Computed values

According to r2SCAN+rVV10, rhombohedral Tl<sub>2</sub>CsO<sub>2</sub>F<sub>3</sub> (space group R-3m, no. 166) has a net magnetic moment of 0.0 μB/atom.